Simulation summary

With r²SCAN shifted to the HSE06 gap, we obtain for BiInNi$_2$Ti$_2$ (I$\bar{4}$2d, no. 122) a static index of refraction (electronic only) of 4.91, a high-frequency dielectric constant of 24.1, a n(589 nm) of 4.40, a long-wavelength birefringence of 0.013, a birefringence at 589 nm of 0.114 and a direct absorption edge (α = 1 μm⁻¹) of 0.88 eV.